- Pt3CaO4 (Pm-3n): r2SCAN, from the Fermi surface average plasma frequency 1.73 eV
- Mo4S8I (P2/m): r2SCAN+rVV10, from the Fermi surface average plasma frequency 2.31 eV
- PdPt2Tl3 (Cmmm): r2SCAN+rVV10, from the Fermi surface average plasma frequency 5.39 eV
- BaAg2Sb2 (P4/nmm): r2SCAN, from the Fermi surface average plasma frequency 4.13 eV
- Mo3Hf3SiAs2 (P-62m): r2SCAN, from the Fermi surface average plasma frequency 2.54 eV
- CuTiLi2 (P4/nmm): r2SCAN, from the Fermi surface average plasma frequency 2.96 eV
- D022 NbPd3 (I4/mmm): r2SCAN+rVV10, from the Fermi surface average plasma frequency 4.56 eV
- YReC2 (P63/mmc): r2SCAN, from the Fermi surface average plasma frequency 2.63 eV